1. Nb₃Ag(001) surface [No. 12]: the study of adsorption in HSE06+D4 (starting from r²SCAN's structures) adsorption energy of O by HSE06+D4 2.18 eV